First-principles data

Formula  Space group  Case  Method  Density of states N(E) averaged over approximately E<sub>F</sub> ± 0.4 eV [states/eV per atom]
ordered TiS<sub>0.4</sub>Se<sub>1.2</sub>Te<sub>0.4</sub>  P3m1  biaxial ε<sub>∥</sub> = +1%, (0001) plane  HSE06  0.252
Al<sub>6</sub>As<sub>4</sub>BSb<sub>3</sub>  C2/m  -  AM05  0.378